Computed values

Q: What does BEEF-vdW on rescaled rev-vdW-DF2 geometries give for subsurface interstitial O under the Al/Ir-terminated IrAl(110) surface (the most weakly bound atom of an adsorbed layer of 9.8 O atoms/nm² (5 per cell), with the others left on the surface, most stable site up to 2.15 Å deep) (remark: the same calculation in rev-vdW-DF2 missed its lab check on pure metals)?
A: The energy difference ΔE with respect to O at the surface adsorption site is 1.67 eV.

Q: What does r²SCAN+rVV10//rev-vdW-DF2 give for AlH(CH3)Br* → AlHBr* + CH3* on Al-terminated Al3Ta(110) (remark: the same calculation in rev-vdW-DF2 missed its lab check; the top lies below the separated reactants or products)?
A: The activation barrier relative to the adsorbed reactant is 0.56 eV and the energy of the activated complex relative to the reactant in the gas phase is -1.70 eV.

Q: What does scalar-relativistic r²SCAN give for the isolated neutral Ge–Y diatomic system (classical trajectories on the repulsive branch of the lowest potential curve found, Ge impinging on stationary Y, laboratory impact energy) (remark: not checked against measurements)?
A: The Sn at 182 eV is 397 eV Å², the Sn at 545 eV is 723 eV Å², the Sn at 1817 eV is 1300 eV Å² and the Sn at 5451 eV is 2070 eV Å².

Q: What does rev-vdW-DF2 give for the surface reaction Si(CH3)2(OC(CH3)(CHC(CH3)(O)))(ads) → Si(CH3)(OC(CH3)(CHC(CH3)(O)))(ads) + CH3(ads) on Mo(110)?
A: The Si-C bond length in the transition state (breaking bond) is 2.26 Å, the ν‡ (magnitude of the imaginary frequency, fixed slab) is 274 cm⁻¹, the net adsorbate charge at the transition state from Bader analysis is -1.72 e and the change in forward activation energy on including zero-point energy is -0.05 eV.

Q: What does ωB97X-D3(BJ) give for gaseous SnCl(OEt)⁻ (doublet, anion of: chloro(ethoxo)tin)?
A: The zero-point energy EZP is 1.913 eV.

Task: estimate the B2GP-PLYP-D3(BJ)//ωB97X-D3(BJ) result for the electron-induced heterolytic dissociation Ni(CO)3(N2) → Ni(CO)2(N2)⁻ + CO⁺ in the gas phase (remark: not checked against measurements; the double hybrid and the other functionals disagree; spin-contaminated).
Answer: thermochemical threshold at 0 K 16.02 eV

Task: estimate the HSE06 result for CH2 substituting for S in freestanding monolayer 2H-MoS2 (remark: such values missed their lab check).
Answer: (0/−1) thermodynamic transition level above the valence band edge 2.47 eV, (0/−1) thermodynamic transition level below the conduction band edge -0.25 eV and charge-state transition energy E(0/-1) on the absolute vacuum scale -3.90 eV

Q: What does DD-PBE0 on HSE06 geometries give for B on Si's site next to interstitial Cu in α-quartz SiO2 [P3221] (charge -1, spin 1/2, about C2 symmetry, nucleus: Cu with 2 O at 2.07 Å and 1 Si at 2.34 Å, part of the defect and with the most spin) (remark: transition-metal guests' couplings missed their lab check; this charge is never the stable one; the orbital term is left out, and may be large)?
A: The axial hyperfine parameter b of copper-63 (A∥ = a_iso + 2b) is 39.4 MHz.

Q: What does r²SCAN + a Boltzmann size-effect model give for Nb2B3 [Cmcm] (monocrystalline with (100) top facet, current flow along [001], zero surface specularity) (remark: not checked against measurements; its bulk resistivity comes from a calculation that missed its lab check)?
A: The 295 K resistivity of a 5 nm-thick film is 18.3 μΩ-cm, the 295 K resistivity of a 10 nm-thick film is 13.6 μΩ-cm and the 295 K resistivity of a 20 nm-thick film is 11.1 μΩ-cm.

Q: What does scalar-relativistic Hartree-Fock give for the isolated neutral Xe–Ba diatomic system (lowest unrestricted SCF solution located) (remark: unlike r2SCAN's)?
A: The net number of unpaired electrons at 0.7 Å is 0.00, the net number of unpaired electrons at 0.8 Å is 6, the net number of unpaired electrons at 1.1 Å is 2, the net number of unpaired electrons at 1.2 Å is 2, the net number of unpaired electrons at 1.3 Å is 2 and the net number of unpaired electrons at 1.4 Å is 4.

Task: estimate the r²SCAN+rVV10 result for Te-doped t-ZrO2 (P42/nmc, 6.25% Te on cation sites) (relaxed lattice parameters and positions (zero stress), one Zr30Te2O64 SQS, no configurational averaging) (remark: this method missed its lab check).
Answer: mean static relative permittivity at constant strain 55.2, lowest principal static dielectric constant at constant strain 19.9, intermediate principal component of the static permittivity tensor (clamped) 67.0 and maximum principal static dielectric constant, strain-clamped 78.8

Task: estimate the r²SCAN result for a free-standing 1.33 nm thick (111) film of Ir [Fm-3m] (6 atomic layers, 300 K, current along [10-1], by projection on atomic spheres).
Answer: proportion of the total ballistic conductance G_bal in atomic plane 1, counting from the top 19.5 %, proportion of the total ballistic conductance G_bal in atomic plane 2, counting from the top 16.4 % and proportion of the total ballistic conductance G_bal in atomic plane 3, counting from the top 14.1 %

Q: What does scalar-relativistic MP2 give for the isolated neutral C–Ni diatomic system (lowest state found, referenced to the free atoms) (remark: not checked against measurements)?
A: The potential energy of interaction with the atoms 0.8 Å apart is 49.87 eV and the potential energy of interaction with the atoms 0.9 Å apart is 26.49 eV.

Task: estimate the B2GP-PLYP-D3(BJ)//ωB97X-D3(BJ) result for H⁺ fragment ion production via e⁻ + PO2H → PO2 + H⁺ + 2e⁻ in the gas phase (remark: not checked against measurements).
Answer: thermochemical threshold at 0 K 16.92 eV

Q: What does r²SCAN give for wurtzite ZnO with Mg on 66.7% of the cation sites ((0001) film at +2% biaxial strain, one quasi-random Mg32Zn16O48 cell) (remark: not checked against measurements)?
A: The piezoelectrically stiffened longitudinal sound velocity along the c axis is 6.73 km/s.

Task: estimate the PBE0-D3(BJ)//ωB97X-D3(BJ) result for the reactant complex of the gas-phase reaction MoO2Br2 + B(OH)(OSiH3)2 → MoO2(OB(OSiH3)2)Br + HBr (singlet; second reactant: a molecular model of boron's hydroxyl; surface modeled: silica) (remark: not checked against measurements).
Answer: enthalpy relative to the separated reactants at 298 K -26.1 kJ/mol

Task: estimate the r²SCAN+rVV10 result for a Cl atom (bonded to Si) of intact adsorbed SiH3Cl on bare Cu(111) (coverage 1.14 per nm²) (remark: at best metastable, as a reacted form is lower).
Answer: bonded Cl–Si distance 2.11 Å and height h above the top non-H atom of the adsorbate-free slab 2.8 Å

Task: estimate the rev-vdW-DF2 result for SiCl3N(CH3)2* → N(CH3)2* + SiCl3* on Si-terminated TaSi2(10-12) (remark: not checked against measurements).
Answer: surface reaction energy ΔE, each adsorbate in its own cell -0.87 eV

Task: estimate the rev-vdW-DF2 on r²SCAN+rVV10 geometries result for single Mo atom on freestanding graphene with a divacancy whose 4 edge carbons each bind a single H (remark: the same calculation in r2SCAN+rVV10 missed its lab check).
Answer: transition-state energy for penetration relative to the free atom 1.54 eV and transition-state energy for passing through the sheet, relative to an adatom on the pristine sheet 1.90 eV

Task: estimate the HSE06 result for manganese at the titanium position in anatase TiO2 (energetically preferred configuration in each charge state) (remark: the supercell may bias an open shell's anisotropy; not checked against measurements).
Answer: ΔEf (q = 0) at a hydrostatic volume change ΔV/V0 = -1.5% -74 meV, ΔEf (q = 0) at a hydrostatic volume change ΔV/V0 = +1.5% 70 meV, formation enthalpy change of the defect in charge state 0 with -2% equibiaxial strain in the (001) plane -22 meV, formation enthalpy change of the defect in charge state 0 with +2% equibiaxial strain in the (001) plane 28 meV, ΔEf (q = 0) at -1% strain under uniaxial stress along [100] -5 meV and ΔEf (q = 0) at +1% strain under uniaxial stress along [100] 5 meV

Task: estimate the ωB97X-D3(BJ) result for the transition state of the gas-phase reaction MoO2Br2 + C6H5OH → MoO(OC6H5)(OH)Br2 (singlet path; second reactant: a molecular model of a phenolic hydroxyl; surface modeled: an oxidised carbon mask, or a resist).
Answer: H-O distance (breaking bond) 1.26 Å, breaking-bond H-O MBO 0.37, forming Mo–O bond length 2.14 Å, forming-bond Mo-O Mayer BO 0.53, forming H–O bond length 1.17 Å and forming-bond H-O Mayer BO 0.53

Task: estimate the r²SCAN result for Si on Al's site next to interstitial H in alpha-Al2O3 [R-3c] (charge -1, C3 symmetry, local vibrational mode: the 2nd highest of 2, a bend or wag of H across its bonds to Si and Al, 2-fold degenerate).
Answer: H→D isotope shift of the defect's harmonic vibrational frequency -352.3 cm⁻¹ and ν(H)/ν(D) (harmonic, H → D at the defect) 1.364

Task: estimate the RPBE//r²SCAN+rVV10 result for the reaction Si3H8(g) → SiH(SiH3)2* + H* (dissociative adsorption) at the two atoms of one dimer (bare Ge and bare Ge) on otherwise H-covered Si(001)-2×1 (2.36 nm² cell) (remark: not checked against measurements).
Answer: adsorption energy prior to reaction, negative for binding 0.17 eV and E_rxn (product vs. separated reactants) -0.98 eV

Q: What does ωB97M-V//ωB97X-D3(BJ) give for the gas-phase dissociation GaMe2(SiCl3)⁻ → GaMe2⁻ + SiCl3 (remark: not checked against measurements)?
A: The ΔE_diss(0 K) is 3.22 eV.